DFT results

rev-vdW-DF2 run on loss of one H atom from adsorbed IrH(CO)3 to the Al/Ir-terminated IrAl(110) surface, leaving Ir(CO)3* and H* finished: Ir-H distance in the transition state (breaking bond) = 2.36 Å, magnitude of the transition state's imaginary frequency (rigid slab) = 329 cm-1, net Bader charge on the adsorbate in the transition state = -0.97 e, zero-point correction to the forward barrier = -0.02 eV
rev-vdW-DF2 run on the reaction IrH(PF3)4* → Ir(PF3)4* + H* on Si-terminated IrSi(011) (axes b < a < c) (remark: the barrier may be too low, as DFT didn't follow the whole path) finished: Ir-H distance in the transition state (breaking bond) = 2.33 Å, magnitude of the transition state's imaginary frequency (rigid slab) = 282 cm-1, net Bader charge on the adsorbate in the transition state = -0.85 e, zero-point correction to the forward barrier = -0.07 eV